crystal; space group; theory; result
rhombohedral Sr₂ScWO₆; R3̄; r2SCAN+U; bulk modulus 166 GPa
zircon-type ScAsO₄; -; HSE06 with spin-orbit coupling where it matters, at 300 K; electron density-of-states effective mass (HSE06) 0.54 mₑ